When Ag_i in glassy La18.18Si18.18O63.64 is calculated with HSE (remark: this method failed its lab check; a learned potential made the glass; the carrier often lies away from the defect), the standard deviation over sites of the transition level above valence band (+3/+2) is 0.49 eV and the standard deviation over sites of the transition level above valence band (+3/+1) is 0.19 eV.